Simulation summary

| Compound | Symmetry | System | Method | Remark | Result |
|---|---|---|---|---|---|
| IrB₃ | P6̄m2, No. 187 | (112̄0)-oriented surface, 5.8 Å thick film | SG4 | doubtful | density of electronic states g(E) within roughly 0.2 eV on either side of the Fermi level 0.413 states/eV per atom |
| ZnBeTe₂ | Pna2₁, No. 33 | (010)-oriented surface, 8.2 Å thick film | HSE06 | - | surface energy γ 0.29 J m-2 |